Calculated properties

With PET-MAD-S 1.6 (machine-learned potential), we obtain for Mo2 Nb1 O8 V1 (space group P2/m) (-0.5% biaxial strain parallel to (100)) an energy difference ΔE with respect to the unstrained lattice of 0.449 meV per atom and an average in-plane stress (tensile positive) of -1.299 GPa. With GGA-PBEsol, we obtain for C2 Cr3 Mo2 (space group C2/m) (uniaxial strain ε = +2.4% along [100]) an energy difference ΔE with respect to the unstrained lattice of 5.294 meV per atom and an axial stress under uniaxial loading (tensile positive) of 6.991 GPa. Calculations on Zr4SnC2Se (space group P-6m2) (-0.75% biaxial strain in the (0001) plane) with SevenNet-l3i5 (machine-learned potential) yield an energy difference ΔE with respect to the unstrained lattice of 1.372 meV per atom and an average in-plane stress (tensile positive) of -1.720 GPa. With EAM (force field), we obtain for Cu2 Ni5 Ti1 (space group I4/mmm) (-1.6% biaxial strain parallel to (001)) an energy difference ΔE with respect to the unstrained lattice of 3.448 meV per atom and an average in-plane stress (tensile positive) of -3.088 GPa. Calculations on MnP-type MoAs (space group Pnma) (+6.75% shear strain between [001] and [010]) with SevenNet-l3i5 (machine-learned potential) yield an energy difference ΔE with respect to the unstrained lattice of 9.391 meV per atom and a τ_shear of 2.671 GPa. With PET-OMat-S (machine-learned potential), we obtain for Cr1 N1 (space group I4/mmm) (+1% biaxial strain parallel to (110)) an energy difference ΔE with respect to the unstrained lattice of 2.030 meV per atom and an average in-plane stress (tensile positive) of 3.328 GPa. With PET-OMAD-S (machine-learned potential), we obtain for Zr2B3 (space group Cmcm) (+1% uniaxial strain along [001]) an energy difference ΔE with respect to the unstrained lattice of 1.323 meV per atom and an axial stress under uniaxial loading (tensile positive) of 3.859 GPa. Calculations on Fe5 Si1 (space group P-62m) (+1% biaxial strain parallel to (0001)) with MACE-MPA-0 (machine-learned potential) yield an energy difference ΔE with respect to the unstrained lattice of 2.092 meV per atom and an average in-plane stress (tensile positive) of 2.912 GPa.